DFT results

Q: What does r²SCAN give for a Zn atom (with a share of the trapped electrons; neighbours O at 1.87 and 1.95 Å; nearest metal Ga at 2.51 Å; 1.34 Å from the defect) at an O vacancy (charge 0; the missing O was bonded to 2 Ga and 1 Zn; nearest metals Zn at 1.3 Å, Ga at 1.6 Å, Ga at 1.7 Å, Ga at 3.5 Å and In at 3.8 Å) in InGaZnO4 (amorphous, low density, 4.75 g/cm³) (remark: such values missed their lab check; a learned potential made the glass)?
A: The quadrupole coupling C_Q of ⁶⁷Zn is 42.8 MHz and the field-gradient asymmetry η is 0.34.

Q: What does HSE06 on r2SCAN geometries give for a Zn atom (bonded to 4 O at 1.91 to 2.09 Å) in amorphous indium gallium zinc oxide with an atomic ratio of In:Ga:Zn = 2:2:1 (quenched structure 3, no defects) (remark: such values missed their lab check; a learned potential made the glass)?
A: The quadrupole coupling C_Q of ⁶⁷Zn is 29.0 MHz.

Q: What does HSE06 on r2SCAN geometries give for a Zn atom (bonded to 4 O; 3.45 Å from the defect) at interstitial H (charge +1; as a hydroxyl; nearest metals In at 2.4 Å, Ga at 2.5 Å, Ga at 2.6 Å, Ga at 2.8 Å and Ga at 3.0 Å) in amorphous indium gallium zinc oxide with an atomic ratio of In:Ga:Zn = 1:4:1 (remark: such values missed their lab check; a learned potential made the glass)?
A: The quadrupole coupling C_Q of ⁶⁷Zn is 12.3 MHz.

Task: estimate the HSE06 on r2SCAN geometries result for a Zn atom (bonded to 4 O; 3.42 Å from the defect) at an O vacancy (charge +2; the missing O was bonded to 2 In and 1 Ga; nearest metals In at 2.2 Å, In at 2.5 Å, Ga at 3.0 Å, Ga at 3.1 Å and In at 3.3 Å) in amorphous indium gallium zinc oxide with an atomic ratio of In:Ga:Zn = 3:1:2 (remark: such values missed their lab check; a learned potential made the glass; includes a lasting rearrangement of the glass).
Answer: quadrupole coupling C_Q of ⁶⁷Zn 27.1 MHz

Task: estimate the r²SCAN result for a Zn atom (bonded to 4 O at 1.91 to 2.26 Å) in amorphous indium gallium zinc oxide with an atomic ratio of In:Ga:Zn = 1:2:1 (quenched structure 1, no defects) (remark: such values missed their lab check; a learned potential made the glass).
Answer: quadrupole coupling C_Q of ⁶⁷Zn 34.3 MHz and field-gradient asymmetry η 0.28

Task: estimate the r²SCAN result for a Zn atom (bonded to 4 O; to 5 O without the defect; 3.25 Å from the defect) at interstitial H (charge -1; as H on metal; nearest metals Ga at 1.7 Å, In at 1.9 Å, Zn at 2.7 Å, In at 3.1 Å and Zn at 3.2 Å) in amorphous indium gallium zinc oxide with an atomic ratio of In:Ga:Zn = 1:1:2 (remark: such values missed their lab check; a learned potential made the glass; usually not the lowest form at this charge).
Answer: quadrupole coupling C_Q of ⁶⁷Zn -22.1 MHz and field-gradient asymmetry η 0.71

Task: estimate the HSE06 on r2SCAN geometries result for a Zn atom (bonded to 4 O; 2.92 Å from the defect) at interstitial H (charge -1; as H on metal; nearest metals In at 1.8 Å, Zn at 2.3 Å, Zn at 2.7 Å, Zn at 2.9 Å and Zn at 3.0 Å) in non-crystalline In-Zn oxide of metal composition In:Zn = 1:1 (remark: such values missed their lab check; a learned potential made the glass; usually not the lowest form at this charge; includes a lasting rearrangement of the glass).
Answer: quadrupole coupling C_Q of ⁶⁷Zn 25.9 MHz

Task: estimate the LAK on r2SCAN geometries result for a Zn atom (bonded to 4 O at 1.92 to 1.99 Å) in non-crystalline In-Zn oxide of metal composition In:Zn = 1:5 (quenched structure 1, no defects) (remark: such values missed their lab check; a learned potential made the glass).
Answer: quadrupole coupling C_Q of ⁶⁷Zn 12.4 MHz

Q: What does LAK on r2SCAN geometries give for a Zn atom (neighbours O at 1.92, 1.95, 1.98 and 2.01 Å; nearest metal Ga at 3.01 Å; 3.26 Å from the defect) at an O vacancy (charge +2; the missing O was bonded to 1 In, 1 Ga and 1 Zn; nearest metals Zn at 2.4 Å, In at 2.5 Å, Ga at 2.8 Å, Zn at 3.1 Å and Zn at 3.3 Å) in amorphous In-Ga-Zn oxide (In:Ga:Zn = 1:3:2) (remark: such values missed their lab check; a learned potential made the glass)?
A: The quadrupole coupling C_Q of ⁶⁷Zn is 16.9 MHz and the field-gradient asymmetry η is 0.83.

Q: What does LAK on r2SCAN geometries give for a Zn atom (bonded to 4 O at 1.90 to 2.02 Å) in amorphous In-Ga-Zn oxide (In:Ga:Zn = 1:1:4) (defect-free, quenched sample 1) (remark: such values missed their lab check; a learned potential made the glass)?
A: The quadrupole coupling C_Q of ⁶⁷Zn is -18.2 MHz.

Q: What does r²SCAN give for a Zn atom (bonded to 4 O at 1.91 to 2.06 Å) in non-crystalline Ga-Zn oxide of metal composition Ga:Zn = 1:2 (quenched structure 1, no defects) (remark: such values missed their lab check; a learned potential made the glass)?
A: The quadrupole coupling C_Q of ⁶⁷Zn is 22.7 MHz and the field-gradient asymmetry η is 0.72.

Task: estimate the HSE06 on r2SCAN geometries result for a Zn atom (bonded to 4 O; 3.91 Å from the defect) at interstitial H (charge -1; as H on metal; nearest metals In at 1.9 Å, In at 2.1 Å, In at 3.0 Å, Zn at 3.3 Å and Ga at 3.6 Å) in amorphous indium gallium zinc oxide with an atomic ratio of In:Ga:Zn = 4:2:3 (remark: such values missed their lab check; a learned potential made the glass; usually not the lowest form at this charge).
Answer: quadrupole coupling C_Q of ⁶⁷Zn 33.1 MHz

Q: What does r²SCAN give for a Zn atom (bonded to 4 O at 1.95 to 2.02 Å) in amorphous indium gallium zinc oxide with an atomic ratio of In:Ga:Zn = 2:1:3 (quenched structure 1, no defects) (remark: such values missed their lab check; a learned potential made the glass)?
A: The quadrupole coupling C_Q of ⁶⁷Zn is 18.7 MHz and the field-gradient asymmetry η is 0.65.

Q: What does LAK on r2SCAN geometries give for a Zn atom (bonded to 5 O at 1.97 to 2.19 Å) in amorphous indium gallium zinc oxide with an atomic ratio of In:Ga:Zn = 2:1:1 (quenched structure 7, no defects) (remark: such values missed their lab check; a learned potential made the glass)?
A: The quadrupole coupling C_Q of ⁶⁷Zn is 21.9 MHz.

Q: What does r²SCAN give for a Zn atom (bonded to 4 O; 3.33 Å from the defect) at an O vacancy holding two H (charge +2; as one H on metal and a hydroxyl; the missing O was bonded to 1 In, 1 Ga and 1 Zn; nearest metals Zn at 1.7 Å, Ga at 2.0 Å, In at 2.8 Å, Zn at 3.3 Å and Zn at 3.3 Å) in amorphous In-Ga-Zn oxide (In:Ga:Zn = 5:1:6) (remark: such values missed their lab check; a learned potential made the glass)?
A: The quadrupole coupling C_Q of ⁶⁷Zn is 23.5 MHz and the field-gradient asymmetry η is 0.32.

Task: estimate the HSE06 on r2SCAN geometries result for a Zn atom (bonded to 4 O and 1 H; to 4 O without the defect; 1.96 Å from the defect) at interstitial H (charge -1; as H on metal; nearest metals Ga at 1.6 Å, Zn at 2.0 Å, Zn at 2.8 Å, Zn at 2.9 Å and Zn at 3.1 Å) in non-crystalline Ga-Zn oxide of metal composition Ga:Zn = 1:5 (remark: such values missed their lab check; a learned potential made the glass; usually not the lowest form at this charge; includes a lasting rearrangement of the glass).
Answer: quadrupole coupling C_Q of ⁶⁷Zn 20.1 MHz

Q: What does r²SCAN give for a Zn atom (neighbours O at 1.94, 1.95 and 1.96 Å; H at 1.78 Å; nearest metal Zn at 3.12 Å; 1.78 Å from the defect) at an O vacancy holding two H (charge 0; as two H on metals; the missing O was bonded to 4 In; nearest metals In at 2.3 Å, In at 2.6 Å, In at 2.6 Å, In at 2.8 Å and Zn at 3.0 Å) in non-crystalline In-Zn oxide of metal composition In:Zn = 1:2 (remark: such values missed their lab check; a learned potential made the glass)?
A: The quadrupole coupling C_Q of ⁶⁷Zn is 23.2 MHz and the field-gradient asymmetry η is 0.47.

Task: estimate the r²SCAN result for a Zn atom (bonded to 4 O; to 5 O without the defect; 2.43 Å from the defect) at interstitial H (charge -1; as a hydroxyl; nearest metals Zn at 2.4 Å, Zn at 2.5 Å, Zn at 2.6 Å, Ga at 2.6 Å and Zn at 3.0 Å) in amorphous In-Ga-Zn oxide (In:Ga:Zn = 1:3:6) (remark: such values missed their lab check; a learned potential made the glass; metals trap two of the electrons, and in HSE06 such forms are almost never as stable as charge +1; includes a lasting rearrangement of the glass).
Answer: quadrupole coupling C_Q of ⁶⁷Zn -22.3 MHz and field-gradient asymmetry η 0.86

Task: estimate the HSE06 on r2SCAN geometries result for a Zn atom (bonded to 4 O; 2.85 Å from the defect) at interstitial H (charge -1; as H on metal; nearest metals In at 1.8 Å, Ga at 1.8 Å, Zn at 2.8 Å, Ga at 3.0 Å and In at 3.1 Å) in amorphous indium gallium zinc oxide with an atomic ratio of In:Ga:Zn = 2:3:1 (remark: such values missed their lab check; a learned potential made the glass; usually not the lowest form at this charge).
Answer: quadrupole coupling C_Q of ⁶⁷Zn -28.7 MHz

Task: estimate the LAK on r2SCAN geometries result for a Zn atom (bonded to 4 O; 3.16 Å from the defect) at an O vacancy holding one H (charge +1; as H on metal; the missing O was bonded to 1 In and 3 Zn; nearest metals Zn at 1.9 Å, In at 2.1 Å, Zn at 2.3 Å, Zn at 2.8 Å and Zn at 3.2 Å) in non-crystalline In-Zn oxide of metal composition In:Zn = 1:3 (remark: such values missed their lab check; a learned potential made the glass; the sign means little, as η is near 1).
Answer: quadrupole coupling C_Q of ⁶⁷Zn 22.5 MHz

Task: estimate the r²SCAN result for a Zn atom (bonded to 4 O; 3.64 Å from the defect) at an O vacancy holding one H (charge -1; as H on metal; the missing O was bonded to 3 Ga; nearest metals Ga at 1.3 Å, Ga at 2.0 Å, Ga at 2.4 Å, Ga at 3.0 Å and Ga at 3.5 Å) in non-crystalline Ga-Zn oxide of metal composition Ga:Zn = 5:1 (remark: such values missed their lab check; a learned potential made the glass; metals trap two of the electrons, and in HSE06 such forms are almost never as stable as charge +1).
Answer: quadrupole coupling C_Q of ⁶⁷Zn 38.2 MHz and field-gradient asymmetry η 0.58

Task: estimate the HSE06 on r2SCAN geometries result for a Zn atom (bonded to 3 O and 1 H; to 4 O without the defect; 1.66 Å from the defect) at an O vacancy holding one H (charge -1; as H on metal; the missing O was bonded to 1 In, 1 Ga and 1 Zn; nearest metals Ga at 1.8 Å, Zn at 2.0 Å, In at 2.5 Å, Zn at 3.0 Å and Zn at 3.3 Å) in amorphous indium gallium zinc oxide with an atomic ratio of In:Ga:Zn = 2:1:2 (remark: such values missed their lab check; a learned potential made the glass; it may ionize in a larger cell; metals trap two of the electrons, and in HSE06 such forms are almost never as stable as charge +1; includes a lasting rearrangement of the glass).
Answer: quadrupole coupling C_Q of ⁶⁷Zn -19.8 MHz